Crystal & Symmetry & Functional & Result \\
\hline
hexagonal Hg3Ge18O6N20 & P-6 & HSE06 & computed band-gap energy 0.00 eV \\
orthorhombic LiBiS2 & Pnma & r2SCAN & clamped-ion dielectric permittivity ε(∞) 6.70; frequency of the softest optical mode at the Brillouin-zone center 15 cm^-1; highest zone-centre vibrational frequency including the LO shift 426 cm^-1; average frequency ω_avg of the polar lattice vibrations 108 cm^-1 \\